First-principles data

crystal, space group, case, theory, result
trigonal In2 Pb2 Po2 S3, P-3m1, -, r²SCAN+rVV10, formation enthalpy -0.50 eV/atom
Hf2ZrN2, R3m, at 5 GPa, LAK, electronic DOS in a window of about ±0.2 eV centered on the Fermi energy 0.264 states/eV per atom